Simulation summary

When the reaction SiHCl3* → SiHCl2* + Cl* on Si-terminated NiSi2(111) precovered with 8.7 Cl per nm² (1.15 nm² cell) is calculated with RPBE//rev-vdW-DF2 (remark: the barrier may be too high, as the path starts above the reactants' lowest state; the surface itself rearranges; the layer rearranges into a higher form than its reference, and a lower one may exist), the energy of the transition state relative to the gas-phase reactant is 4.55 eV.
When Ca substituting for Al neighboring H in an interstitial position in wurtzite aluminum nitride [P63mc, hexagonal] (net spin 0 μB at charge 0 and 1 μB at charge -1, in a metastable form at charge -1) is calculated with r2SCAN meta-GGA (remark: one charge is never the lowest (negative U); one vibration describes it poorly; from an extrapolated curve; such values missed their lab check), the Huang Rhys factor (charge -1, from the geometry of charge 0) is 25.